Calculated properties

formula; system; functional; remark; Bader effective charge of molybdenum in the ground state [e]; Mo Bader charge (core-hole state, incl. hole charge) [e]; full span of initial-state Mo 3d5/2 XPS shifts within the set of like atoms (highest − lowest) [eV]
clean Mo(110) surface; "surface Mo atom (bonded to 10 Mo, and to O of the adsorbate; level with the adsorbate-free surface's top heavy atom; one of 2 alike) beside reacted SO2 (split into 2 × O (on Mo) and S (on Mo)), surface coverage 0.89 nm⁻²"; r²SCAN on r²SCAN+rVV10 geometries; other products may be lower; 0.33; -0.11; 0.20